First-principles data

Within HSE06, V₉W(010) (P2₁/m) (thickness t = 8.4 Å) is found to have a WF of 4.96 eV.
Within HSE12s, Y₃NiAl₃Ge₂(101̄0) (P6̄2m) (thickness t = 11.9 Å) is found to have a WF of 3.04 eV.
Sc₄PtAu₂Zn(112̄0) (R3̄m) (thickness t = 4.7 Å) was studied in r2SCAN, where its WF equals 3.72 eV.
Within LDA, MgSc₃Fe₂(101) (P4/mmm) (thickness t = 11.9 Å) (remark: doubtful) is found to have a WF of 3.65 eV.
Cu₅In(100) (Cmmm) (thickness t = 3.8 Å) was studied in vdW-DF-C09, where its WF equals 4.44 eV.
The (11-20) surface of HfZr2TiN4 (P3m1) (6.2 Å film) was studied in PBEsol, where its WF equals 3.77 eV.
Within HSE12, the (110) surface of FePt5Zn4 (P4/mmm) (7.9 Å film) is found to have a WF of 4.67 eV.
Within PBEsol, RuNi₄(001) (Immm) (thickness t = 18.6 Å) is found to have a WF of 4.36 eV.
ordered Sn₀.₄Si₀.₂Ge₀.₄(110) (C2/m) (thickness t = 9.7 Å) was studied in PBEsol, where its WF equals 4.27 eV.
Within PBEsol, UIrSi₃(100) (I4mm) (thickness t = 6.2 Å) is found to have a WF of 4.25 eV.
HfZrSn(010) (Pnma) (thickness t = 9.6 Å) was studied in GAM, where its WF equals 4.00 eV.
Within HISS, the (010) surface of Ni5Ge (Cmmm) (15.5 Å film) (remark: doubtful: the cells may be in different spin or electronic states, so their differences needn't come from the stated change) is found to have a WF of 4.45 eV.
Within HSE06, NiGe(001) (P4/nmm) (thickness t = 14.4 Å) is found to have a WF of 4.67 eV.
A (001) film of Y₃AlSe₂ (approximately 13 Å thick, indexed in the ordered unit cell, with La on the outermost Y sites) was studied in HSE06 (remark: doubtful), where its WF equals 2.33 eV.
The (101) surface of LaRhAsF (P4/nmm) (7.3 Å film) was studied in PBEsol, where its WF equals 2.88 eV.
Within PBEsol, Ir₂CuO₆(100) (P4₂/mnm) (thickness t = 6.7 Å) is found to have a WF of 6.44 eV.
Within PBEsol, the (111) surface of Ti6Ga2O (Fm-3m) (13.9 Å film) is found to have a WF of 4.34 eV.
The (010) surface of HfMoN2 (Pnma) (4.5 Å film) was studied in PBEsol, where its WF equals 3.90 eV.
Within HSE06, a (100) film of Zr₂Nb (with a thickness of about 8 Å) is found to have a WF of 3.22 eV.
A (0001) film of VCo₃ (roughly 14 Å in thickness, outermost Co sites occupied by Fe) was studied in PBEsol (remark: doubtful), where its WF equals 5.39 eV.
Within optB88-vdW, a sheet of Ta₅Te₂ is found to have a WF of 3.93 eV.
Within PBEsol, CoAl₃(100) (P4₂/mnm) (thickness t = 9.3 Å) is found to have a WF of 4.26 eV.
A (0001) film of BaPb₃ (roughly 14 Å in thickness, outermost Pb sites occupied by Sn) was studied in HSE06, where its WF equals 3.29 eV.
Within HISS, CaRuGa₂(001) (Pnma) (thickness t = 8.8 Å) is found to have a WF of 3.13 eV.
WPt₅(101̄0) (R32) (thickness t = 6.9 Å) was studied in LDA, where its WF equals 5.17 eV.
Within r2SCAN+SOC, La₄GaSb(100) (C2/c) (thickness t = 8.2 Å) is found to have a WF of 2.64 eV.
Sc₂Pd₂Sn(100) (P4/mbm) (thickness t = 15.0 Å) was studied in PBEsol, where its WF equals 3.51 eV.
A sheet of AlB₇N₄P₄ (Cm) (2-layer) was studied in LDA (remark: doubtful: the k-mesh, or the interpolation on it, may be too coarse), where its WF equals 5.28 eV.
A (001) film of Ba₃Au₂Ge₄ (approximately 9 Å thick, indexed in the ordered unit cell, with Sr on the outermost Ba sites) was studied in PBEsol, where its WF equals 3.62 eV.
Within r2SCAN+SOC, La₈Al₂Ge(001) (C2/m) (thickness t = 20.1 Å) is found to have a WF of 2.71 eV.
Within HSE06, the (100) surface of W3Mo (I4/mmm) (11.1 Å film) is found to have a WF of 4.79 eV.
Zr₃AlN(110) (Cmcm) (thickness t = 6.4 Å) was studied in HSE06, where its WF equals 3.39 eV.